With transition-state theory on optB88-vdW//r2SCAN+rVV10 (no better than guessing on published processes), we obtain for the initial uptake of bis(ethylcyclopentadienyl)ruthenium after the inhibitor 2,2,6,6-tetramethyl-3,5-heptanedione (enol) (100 Pa; a layer with a one-molecule gap in each cell wherever it stays) on bare Ru(0001) versus methylated amorphous SiO2 (a model of SiOCH), with 2.8 Si-CH3 and 1.4 OH per nm² (precursor at 10 Pa) (remark: r2SCAN+rVV10 missed its lab check on sticking probabilities; first steps on ideal surfaces, not a film's selectivity; one patch of a glass that a learned potential made; the limits are for a further step that takes 1 s or no time; the slab may have a lower form; this approach missed its lab check on selectivity; uptake on Ru(0001) is rough; uptake on SiOCH may be too high) a lower limit of log10 of the uptake rate on Ru(0001) over that on SiOCH (150 °C) of 14.4 and a upper limit of log10 of the uptake rate on Ru(0001) over that on SiOCH (150 °C) of 18.1.